the (010) orthorhombic silver indium selenide surface (17.1 Å slab) was studied in HSE06, where its E_surf equals 0.28 J m⁻².
Within LDA, the point defect Ti_Sn in Sn₂Ir (space group Fm3̄m, no. 225) (1 out of 16) is found to have a near-Fermi-level density of states (DOS, window half-width ≈ 0.4 eV) of 0.448 states/eV per atom.
Within PBEsol, Zn₂CaRb₂S₄ (space group C2/m, no. 12) is found to have a lowest optical phonon frequency at Γ (imaginary shown as negative) of 57.43 cm-1.
The point defect Vac_Ge× (site 2 of 3) in Si₂CGe (space group Pmm2, no. 25) (48-atom simulation cell) was studied in r2SCAN, where its avg. 1NN radial relaxation around the defect (+ outward, − inward) equals -0.352 Å and its largest atomic shift in the host crystal equals 0.444 Å.
the (001) Bi₄SnSc₅ surface (space group I4/m, no. 87) (8.9 Å slab) was studied in r2SCAN, where its E_surf equals 0.59 J m⁻².
the (101) W₄Ta₃ surface (space group I4/mmm, no. 139) (9.5 Å slab) was studied in r2SCAN, where its E_surf equals 3.79 J m⁻².
Within HSE06, the (100) CrTiHf₂N₄ surface (space group I4̄m2, no. 119) (8.8 Å slab) is found to have a calculated electronic band gap of 0.00 eV.
Within PBEsol, Mn₅Nb₄Ta (space group P4/mmm, no. 123) is found to have a near-Fermi-level density of states (DOS, window half-width ≈ 0.2 eV) of 0.320 states/eV per atom.